We ran DFT-PBEsol on monoclinic NaAsS2 in Pm and found that its frequency of the lowest Γ-point optical mode (negative values denote imaginary frequencies) is 89.92 1/cm.